At the r2SCAN+rVV10 level, Cs₃VF₆ (I4/m) shows a formation energy of -3.2 eV per atom.

According to HSE, ordered Cs₀.₄K₀.₆CdP (Amm2) has a calculated least direct gap of 0.96 eV.

According to DD-RSH-CAM with spin-orbit coupling, Ni2In-type dirubidium sulfide (P6₃/mmc) has a calculated band gap of 4.2 eV.

At the r²SCAN level, NaRa₂OsO₆ (P3̄m1) (remark: the crystal is unstable) shows an energy to give off O2 of 5.20 eV per molecule.